DFT results

hydroxylated α-Al₂O₃(0001) (15.3 μ-OH nm⁻²) after Br-for-OH substitution at 5.1 nm⁻², removal of one surface atom as AlBr3(g), 1.37 nm² cell; rev-vdW-DF2//r2SCAN+rVV10 (remark: not checked against measurements; a rebuilt layer, which a real surface needn't reach; an upper bound); energy required for removal at the least strongly held site found, any ligands being taken from the surface: 2.92 eV